1. WMoCaSrO₈ in I-4, no. 82: SevenNet-l3i5 (machine-learned potential) bulk modulus 66 GPa